{"formula": "Nb2O5/MoS2 monolayer insulator-semiconductor interface", "xc": "r2SCAN", "remark": "a learned potential made the glass; this method failed its lab check", "dielectric film density [g/cm³]": 3.874, "high-frequency dielectric constant of the insulator": 4.144}
{"formula": "Tl2HgSn3Cl8", "sg": "R3m", "xc": "r2SCAN+rVV10", "Vzz at the Hg nucleus [×10²¹ V/m²]": -5.46, "asymmetry parameter η of the Hg EFG tensor": 0.00, "Hg NQCC (absolute value) [MHz]": 51.1, "highest-frequency Hg NQR line [MHz]": 25.5}